Calculated properties

At the r2SCAN + SOC level, tungstic oxide (space group No. 57) shows a undoped Seebeck coefficient (a, 900 K) of 83 μV/K.
According to r2SCAN shifted to the HSE06 gap + SOC, Bi3B7O12 (space group P-1) has a direct absorption at 589 nm of 7.4 per μm.
At the r2SCAN with HSE06 band edges level, a Sb-for-Ge substitution (Sb_Ge) in Mg6GeO8 (space group No. 225) (at the chemical potential limit most favorable to the defect) shows a formation energy with Fermi level at valence band top (charge +1) of -2.74 eV and a formation energy with Fermi level at valence band top (charge -1) of 8.07 eV.
At the DFT-r2SCAN level, NbRh2Pt (space group No. 123) shows a field gradient Vzz (Pt) of -4.89 ×10²¹ V/m² and a field gradient's asymmetry (Pt) of 0.00.
According to AM05, inverse spinel diiron nickel tetraoxide (space group No. 74) has a lattice constant a of 5.784 Å, a lattice constant b of 5.851 Å and a lattice constant c of 8.165 Å.
At the DFT-r2SCAN level, KGa3 (space group No. 119) shows a rms displacement along one axis at 298 K (K) of 0.159 Å and a rms displacement along one axis at 298 K (Ga) of 0.110 Å.
According to DFT-r2SCAN, NiPdTe (space group Pnma) has a lowest plasmon of 16.70 eV.
According to r2SCAN with HSE06 band edges, Zr on Hf's site in Hf7ZrO16 (space group P1) (site 1a at 0.02 0.02 0.5, in the growth that favours it most) (remark: further charges may be stable) has a formation energy with Fermi level in mid gap of -0.01 eV.